Calculated properties

When the reaction HfCpCl2* → HfCl2* + (Cp)* on Si-terminated HfSi(210) (axes b < c < a) is calculated with rev-vdW-DF2 (remark: this method puts whole depositions too far uphill), the ΔEr (each adsorbed species calculated separately) is 0.82 eV.
When an In atom (bonded to 5 O; to 6 O without the defect; 3.82 Å from the defect) at an O vacancy holding two H (charge +2; as one H on metal and a hydroxyl; the missing O was bonded to 3 In and 1 Zn; nearest metals Zn at 1.9 Å, In at 2.1 Å, In at 2.2 Å, Ga at 3.7 Å and In at 3.8 Å) in In-Ga-Zn oxide (amorphous, 2:1:2 metal atomic ratio) is calculated with r²SCAN (remark: not checked against measurements; a learned potential made the glass; without the cell's charged background, about 0.2 eV higher per unit of positive charge; with the core hole its sign may differ), the initial-state In 1s core-level shift (CLS) from the mean In binding energy in the defect-free film is 0.10 eV and the defect-induced initial-state shift in the In 1s binding energy of the same atom is -0.18 eV.